compound; symmetry; system; functional; remark; formation enthalpy [eV/atom]
ordered GeSe0.5S0.5; -; atomically thin sheet; MACE-MPA-0 (machine-learned potential); -; -0.23
GeSi2N4; P2_1/m; -; DFT-PBEsol; doubtful; -0.90